DFT results

[r²SCAN] Mn3Co2S8 [#12]: band gap pressure coefficient = -39.4 meV/GPa, calculated dE_g/d ln V = 1.94 eV, calculated slope of the minimum direct gap vs. ln(V/V_0) = 1.92 eV, log-log slope of magnetic moment versus volume = 0.35, inverse volume compressibility = 49.2 GPa